DFT results

The vacancy–yttrium complex (V_Al–Y_Al) in wurtzite AlN (P63mc) (charge -2, spin 1/2, about Cs symmetry, nucleus: N with 4 Al at 1.88 to 1.91 Å, 2.88 Å from the atom with the most spin, mean of 2 alike) was studied in r²SCAN on HSE06 geometries, where its CQ(¹⁴N) equals -0.07 MHz and its net unpaired spin inside the atomic Voronoi polyhedron equals 0.031 electrons.